DFT results

- TaAl3 (space group I4/mmm), D022 structure, in tension along [110], other stresses relaxed: r2SCAN distance between the Ta-Al neighbours that the load stretches most (at 0% tensile strain) 2.710 Å, distance between the Ta-Al neighbours that the load stretches most (at 1% tensile strain) 2.737 Å, distance between the Ta-Al neighbours that the load stretches most (at 2.5% tensile strain) 2.778 Å, distance between the Ta-Al neighbours that the load stretches most (at 5% tensile strain) 2.846 Å, distance between the Ta-Al neighbours that the load stretches most (at 7.5% tensile strain) 2.914 Å, distance between the Ta-Al neighbours that the load stretches most (at 10% tensile strain) 2.981 Å